First-principles data

amorphous Al₂O₃ with 7.2×10¹⁴ OH/cm², (dimethylamino)dimethyl(3,3,3-trifluoropropyl)silane adsorbed, 1.11 nm² supercell; transition-state theory on r2SCAN+rVV10 (remark: not checked against measurements; one patch of a glass that a learned potential made; the slab has a lower form); Arrhenius activation energy of molecular desorption (250 °C): 1.29 eV; log10 of the prefactor of molecular desorption in s⁻¹ (250 °C): 21.0; log10 of the rate constant of molecular desorption in s⁻¹ (150 °C): 5.6; log10 of the rate constant of molecular desorption in s⁻¹ (250 °C): 8.6; log10 of the rate constant of molecular desorption in s⁻¹ (350 °C): 10.5; log10 of the rate constant of molecular desorption in s⁻¹ (450 °C): 12.0
Y in place of Zr paired with a vacancy of O at the 180° domain wall on (010) in polar orthorhombic (Pca21) ZrO2, with the tetragonal pattern reversed and the polar layers in register, which is locally Pbca, charge +1, defect at (0, 0, 0) and (0.25, -0.25, -0.25) of the non-polar parent's cell, 3-fold O site, one defect per 54 Å² of wall; PBEsol on r2SCAN+rVV10 geometries (remark: not checked against measurements; the defect partly reverses its neighbours; the defect changes its form as the wall passes; uncorrected for its images' field, which can attract the wall); size of its energy difference between the two domains: 0.138 eV
the reaction CN* → C* + N* on Si/Ti-terminated Ti5Si3(0001); optB88-vdW//rev-vdW-DF2 (remark: not checked against measurements; the program warned about an electronic state); reaction energy (each species adsorbed separately): -1.35 eV
SiBr* + H* → HBr* + Si* step on the Si-terminated (10-12) facet of TaSi₂; optB88-vdW//rev-vdW-DF2 (remark: not checked against measurements); reaction energy (each species adsorbed separately): 1.28 eV
niobium metal (Nb) [No. 229], free-standing wire, 0.75 nm across and running along [111],, longitudinal transport at 300 K, 7 atoms per period, from projections onto atom-centered spheres; r2SCAN (remark: magnetic here, unlike the bulk, perhaps spuriously); share of the ballistic conductance (on the undercoordinated atoms): 96.0 %
wurtzite-type CoO(0001) surface with a bridging OH coverage of 5.7 nm⁻² (model of the native oxide of Co), tricarbonyl(trimethylenemethane)ruthenium adsorbed, 1.40 nm² supercell; rev-vdW-DF2//r2SCAN+rVV10 (remark: not checked against measurements; this method nearly closes the oxide's gap); molecular adsorption energy (negative if bound): -0.44 eV
polar orthorhombic (Pca21) ZrO2 with Ce on 12.5% of the cation sites, with the dopants clustered on neighbouring sites, stress-free, Zr28Ce4O64 cell, lowest unconstrained path found for polarization reversal in 32 formula units; PBEsol (remark: not checked against measurements); switching barrier: 18.4 meV per formula unit
the reaction Ta(C2H4)I4* → TaI4* + C2H4* on Al-terminated Al3Ta(110); r2SCAN+rVV10//rev-vdW-DF2 (remark: the same calculation in rev-vdW-DF2 missed its lab check); activation barrier from the adsorbed reactant: 0.41 eV
a-Ga₂O₃, O atom (bonded to 3 Ga; 3.26 Å from the defect) at interstitial H (charge +1; as a hydroxyl; nearest metals Ga at 2.4 Å, Ga at 2.5 Å, Ga at 2.6 Å, Ga at 2.7 Å and Ga at 3.2 Å); r2SCAN (remark: not checked against measurements; a learned potential made the glass; without the cell's charged background, about 0.2 eV higher per unit of positive charge; with the core hole its sign may differ); initial-state O 1s binding-energy shift (relative to its element's mean in the defect-free film): 0.28 eV; initial-state O 1s binding-energy shift (relative to the same atom without the defect): 0.19 eV
[Pb(C₂H₆O₇P₂)(H₂O)₃] species in an aqueous medium, roughly square pyramidal, singlet, ligand bound by 2 phosphoryl O, protonated at alcohol O and phosphoryl O ×2; ligand, in any protonation state: 1-hydroxyethane-1,1-diphosphonate; B3LYP-D4/C-PCM with 12 explicit outer waters; mean bond length from Pb to the ligand's phosphoryl O: 2.478 Å; mean bond length from Pb to water: 2.641 Å; number of hydrogen bonds donated to the outer waters: 5; number of hydrogen bonds accepted from the outer waters: 7
Ca1 In1 Rh1 [No. 62], structure optimized with r2SCAN, axes chosen so that c > a > b; HSE06 + Boltzmann transport with a constant mean free path (remark: the same calculation in r2SCAN missed its lab check; a component's sign depends on the scattering that is assumed); ordinary weak-field Hall coefficient at 295 K (negative if electron-like) (field along a): -1.41 ×10⁻¹⁰ m³/C; ordinary weak-field Hall coefficient at 295 K (negative if electron-like) (field along b): -6.23 ×10⁻¹⁰ m³/C; ordinary weak-field Hall coefficient at 295 K (negative if electron-like) (field along c): -1.24 ×10⁻¹⁰ m³/C; ordinary weak-field Hall coefficient at 295 K (negative if electron-like) (averaged over directions): -2.96 ×10⁻¹⁰ m³/C
Si0.5Ge0.5(100)-(2×1), with one Cl on each dimer atom; r2SCAN+rVV10 (remark: one random arrangement of the alloy; a thin slab's edges, which may be those of its other face); valence band maximum relative to the vacuum level: -6.26 eV; conduction band minimum relative to the vacuum level: -5.00 eV
wurtzite Al₀.₆₇Sc₀.₃₃N co-doped with 2.08% C and 2.08% O on the anion sublattice, stress-free, Al₃₂Sc₁₆CN₄₆O SQS supercell, one configuration; PBEsol (remark: the same calculation in r2SCAN+rVV10 missed its lab check); optical permittivity perpendicular to c: 5.43; optical permittivity along c: 5.82
bixbyite indium sesquioxide [No. 206], Cr-on-In substitution (CrIn), charge +1, spin 1, on the In site with 6 O at a mean 2.19 Å, about C2 symmetry, nucleus: In with 6 O at 2.13 to 2.26 Å, 3.33 Å from the atom with the most spin, mean of 2 alike; r2SCAN on HSE06 geometries (remark: the sign means little, as η is near 1); quadrupole coupling eQVzz/h of ¹¹⁵In: 92.7 MHz
a-In-Zn-O (cation ratio In:Zn = 1:2), O atom (bonded to 2 In and 2 Zn; 2.76 Å from the defect) at interstitial H (charge -1; as H on metal; nearest metals Zn at 1.6 Å, In at 2.0 Å, Zn at 2.3 Å, Zn at 2.8 Å and In at 3.3 Å); r2SCAN (remark: not checked against measurements; a learned potential made the glass; usually not the lowest form at this charge; without the cell's charged background, about 0.2 eV higher per unit of positive charge; with the core hole its sign may differ); initial-state O 1s binding-energy shift (relative to its element's mean in the defect-free film): -0.15 eV; initial-state O 1s binding-energy shift (relative to the same atom without the defect): 0.06 eV
gas-phase reaction Mo(MeCp)(CO)(NO) + B(OH)(OSiH3)2 → MoH(OB(OSiH3)2)(MeCp)(CO)(NO), second reactant: a molecular model of boron's hydroxyl; surface modeled: silica; transition-state theory with Eckart tunneling on ωB97M-V//ωB97X-D3(BJ) (remark: not checked against measurements); log10 of the reaction probability per collision (100 °C, high-pressure limit): -6.0; log10 of the reaction probability per collision (200 °C, high-pressure limit): -6.2; log10 of the reaction probability per collision (300 °C, high-pressure limit): -6.3; log10 of the reaction probability per collision (400 °C, high-pressure limit): -6.4
Al1 Hf1 [No. 63], exchange of a host Al atom with a neighboring Al vacancy, jump distance 2.62 Å, fractional displacement (0, 0.14, 0.5); PBEsol (remark: not checked against measurements); energy barrier: 0.87 eV
reaction Si₂H₆* + F* → SiH₃SiH₂* + HF* on Si-terminated NbSi₂(10-12); harmonic transition-state theory on RPBE//rev-vdW-DF2; log10 of the forward rate constant in s⁻¹ (200 °C, per site at unit coverages): -0.6; log10 of the forward rate constant in s⁻¹ (300 °C, per site at unit coverages): 1.9; log10 of the forward rate constant in s⁻¹ (400 °C, per site at unit coverages): 3.7; log10 of the backward rate constant in s⁻¹ (300 °C, per site at unit coverages): 5.2
atomic N on the Mo(110) surface, the most weakly bound atom of an adsorbed layer of 5.3 N atoms/nm² (3 per cell), with the others left on the surface, most stable site; rev-vdW-DF2; vibrational frequency of N in the fixed host (lowest of three modes): 339 cm⁻¹; vibrational frequency of N in the fixed host (middle of three modes): 487 cm⁻¹; vibrational frequency of N in the fixed host (highest of three modes): 574 cm⁻¹
ruthenium aluminide (RuAl) [No. 221], (310) cleavage, ruthenium and aluminum in the top layer of each fracture surface, split between planes spaced 0.94 Å apart; RPBE on rescaled r2SCAN geometries (remark: not checked against measurements; may be of another magnetic state); relaxed work of separation (both faces together, in the 1×1 cell): 4.65 J/m²; rigid work of separation (both faces together, unrelaxed): 5.08 J/m²; peak traction (in rigid separation, estimated at r2SCAN's peak opening): 31.0 GPa
underdense amorphous InGaZnO₄ of density 5.24 g/cm³, In atom (bonded to 6 O; 2.97 Å from the defect) at interstitial H (charge -1; as H on metal; nearest metals Ga at 1.6 Å, Zn at 2.4 Å, Zn at 2.4 Å, Zn at 2.8 Å and In at 3.0 Å); LAK on r2SCAN geometries (remark: such values missed their lab check, which had only other elements; a learned potential made the glass; usually not the lowest form at this charge); quadrupole coupling C_Q of ¹¹⁵In: -156 MHz
tungsten carbide (WC) [No. 187], Mo solute, chemical potentials bounded by the elemental phases or spontaneous vacancy formation, competing compounds not considered; PBEsol on r2SCAN geometries (remark: not checked against measurements); equilibrium activation energy of diffusion as an interstitial, from its most stable site (W-rich): 13.39 eV; equilibrium activation energy of diffusion as an interstitial, from its most stable site (C-rich): 13.88 eV
3C-silicon carbide, Li interstitial (Liᵢ), charge state +1, free-carrier scattering neglected, defect concentration 1 × 10²⁰ cm⁻³; r2SCAN + T-matrix and Boltzmann transport (remark: this method missed its lab check on dopants that give free carriers; the defect's scattering is probably a little low; may not be converged in the phonon mesh); lattice thermal conductivity at 300 K (free paths limited by boundaries to 20 nm): 33.9 W/(m K); lattice thermal conductivity at 300 K (free paths limited by boundaries to 100 nm): 91.0 W/(m K); lattice thermal conductivity at 300 K (free paths limited by boundaries to 1000 nm): 205 W/(m K)
t-HfO₂ (101) slab in vacuum (P42/nmc, 5 cation layers), top and bottom surfaces each with 1 NH₃ added per 45 Å², Miller indices of the 3.6 × 3.6 × 5.2 Å cell; r2SCAN+rVV10 (remark: not checked against measurements; it may have no barrier to the lower form; only metastable); surface stress along the cell's 7.13 Å edge (positive if tensile): 2.78 N/m; surface stress perpendicular to the cell's 7.13 Å edge (positive if tensile): 2.37 N/m; magnitude of the shear surface stress along the cell's 7.13 Å edge: 2.02 N/m
splitting of adsorbed SiClI₂ into adsorbed SiClI and one iodine adatom on the silicon-terminated (10-11) plane of hexagonal MoSi₂; r2SCAN+rVV10//rev-vdW-DF2 (remark: not checked against measurements; the surface itself rearranges); reaction energy (each species adsorbed separately): -0.99 eV
gas-phase reaction MoCl2 → MoCl + Cl; a collision-limit estimate on ωB97M-V//PBE0-D3(BJ) (remark: not checked against measurements); log10 of an upper bound on the high-pressure rate constant in s⁻¹ (200 °C): -26.7; log10 of an upper bound on the high-pressure rate constant in s⁻¹ (300 °C): -19.3; log10 of an upper bound on the high-pressure rate constant in s⁻¹ (400 °C): -14.1
clean (0001) surface of ruthenium, reaction AlMe2(OiPr) → AlMe(OiPr)* + Me* (AlMe2(OiPr) = isopropoxodimethylaluminium) at a full inhibitor layer of aniline (bound by aniline → C6H6N* + ½ H2; 1.9 per nm²), supercell area 1.57 nm², p_gas = 10 Pa; transition-state theory on rev-vdW-DF2//r2SCAN+rVV10 (remark: not checked against measurements; the product can fall back, so it assumes a further step that takes 1 s; with estimated vibrations); log10 of the net rate per site in s⁻¹, ignoring competing reactions (150 °C): -5.1; log10 of the net rate per site in s⁻¹, ignoring competing reactions (250 °C): -4.2; log10 of the net rate per site in s⁻¹, ignoring competing reactions (350 °C): -5.5
tungsten disilicide (WSi₂) [No. 139], freestanding 1.78-nm-thick (101)-oriented thin film, 18-atomic-layer slab, both surfaces Si-terminated, unrelaxed spacing of 0.99 Å to the subsurface W layer, T = 300 K, transport along [010]; PBEsol on rescaled r2SCAN geometries (remark: not checked against measurements); ballistic conductance per width (Fermi level shifted by -0.2 eV): 11.4 G₀/nm; ballistic conductance per width (Fermi level shifted by -0.1 eV): 10.4 G₀/nm; ballistic conductance per width (Fermi level shifted by +0.1 eV): 6.79 G₀/nm; ballistic conductance per width (Fermi level shifted by +0.2 eV): 5.64 G₀/nm
amorphous In-Ga-Zn-O (In:Ga:Zn = 4:1:1), O atom (bonded to 2 In, 1 Ga and 1 Zn; 3.73 Å from the defect) at an O vacancy (charge 0; the missing O was bonded to 4 In; nearest metals In at 1.7 Å, In at 1.9 Å, In at 2.4 Å, In at 2.7 Å and In at 3.5 Å); HSE06 on r2SCAN geometries (remark: such values missed their lab check; a learned potential made the glass); quadrupole coupling C_Q of ¹⁷O: -1.46 MHz
tetragonal (P42/nmc) HfO2 with Ce on 6.25% of the cation sites, stress-free, one quasi-random Hf30Ce2O64 cell; HSE06 on r2SCAN+rVV10 geometries (remark: not checked against measurements); computed band gap (counting any defect levels): 4.27 eV
interstitial hydrogen near the interface between SiO₂ and Si(110), bonded to 1 Si (charge +1) or 1 Si (charge -1), 0.2 Å into Si from interface 1; TASK (remark: one site in one model; shallow levels aren't counted; its depth differs with its charge); stable charge with the Fermi level at the VBM of Si: 1 e; stable charge with the Fermi level at the CBM of Si: -1 e
amorphous Ta2O5 with 4.7 OH per nm², carrying the product of O-H* + MoO2Cl2 → O-MoO2Cl* + HCl, H2 adsorbed, 1.27 nm² cell, gas at 10 Pa; transition-state theory on ωB97M-V//r2SCAN+rVV10 (remark: not checked against measurements; one patch of a glass that a learned potential made; the precursor's own reaction is doubtful; the reference surface relaxed to a lower form; the slab has a lower form); log10 of the equilibrium fractional coverage by the intact molecule, ignoring reactions (250 °C): -7.8